1. LiCo2P2 (space group I4/mmm): r²SCAN total solar absorptance of a smooth, flat surface 46 %, localized surface plasmon resonance quality factor −ε_1/ε_2 at 633 nm 0.32, reflectivity R(λ = 633 nm) 61 %
2. Cd2PdSr (space group Cmcm): r²SCAN total solar absorptance of a smooth, flat surface 33 %, localized surface plasmon resonance quality factor −ε_1/ε_2 at 532 nm 0.73, reflectivity R(λ = 532 nm) 60 %, visible light transmission (VLT) at 10 nm film thickness 40 %, reflectance difference between polarizations at 532 nm 13 points
3. Ge4Mo3Sc2 (space group Pnma): r²SCAN total solar absorptance of a smooth, flat surface 47 %, localized surface plasmon resonance quality factor −ε_1/ε_2 at 250 nm 0.00, reflectivity R(λ = 250 nm) 41 %, visible light transmission (VLT) at 10 nm film thickness 19 %, reflectance difference between polarizations at 250 nm 4 points, second-highest principal plasma energy divided by the highest 0.77
4. Y2C2I (space group C2/m): r2SCAN+rVV10 total solar absorptance of a smooth, flat surface 59 %, localized surface plasmon resonance quality factor −ε_1/ε_2 at 633 nm 0.00, reflectivity R(λ = 633 nm) 36 %, visible light transmission (VLT) at 10 nm film thickness 58 %, reflectance difference between polarizations at 633 nm 17 points, imaginary part of the interband dielectric function averaged over 800–2500 nm 11.0
5. CNpTc3 (space group Pm-3m): r²SCAN total solar absorptance of a smooth, flat surface 38 %, localized surface plasmon resonance quality factor −ε_1/ε_2 at 633 nm 0.00, reflectivity R(λ = 633 nm) 57 %, visible light transmission (VLT) at 10 nm film thickness 18 %, reflectance difference between polarizations at 633 nm 0 points, second-highest principal plasma energy divided by the highest 1
6. Ga4LuNi (space group Cmcm): r²SCAN total solar absorptance of a smooth, flat surface 35 %, localized surface plasmon resonance quality factor −ε_1/ε_2 at 633 nm 0.10, reflectivity R(λ = 633 nm) 62 %, visible light transmission (VLT) at 10 nm film thickness 15 %, reflectance difference between polarizations at 633 nm 3 points, imaginary part of the interband dielectric function averaged over 800–2500 nm 43.2
7. PtGaGe (space group F-43m): r²SCAN total solar absorptance of a smooth, flat surface 35 %, localized surface plasmon resonance quality factor −ε_1/ε_2 at 300 nm 0.61, reflectivity R(λ = 300 nm) 55 %, visible light transmission (VLT) at 10 nm film thickness 30 %, reflectance difference between polarizations at 300 nm 0 points, second-highest principal plasma energy divided by the highest 1
8. CuHf4P (space group P4/mcc): r2SCAN+rVV10 total solar absorptance of a smooth, flat surface 40 %, localized surface plasmon resonance quality factor −ε_1/ε_2 at 1064 nm 0.34, reflectivity R(λ = 1064 nm) 68 %, visible light transmission (VLT) at 10 nm film thickness 24 %, reflectance difference between polarizations at 1064 nm 13 points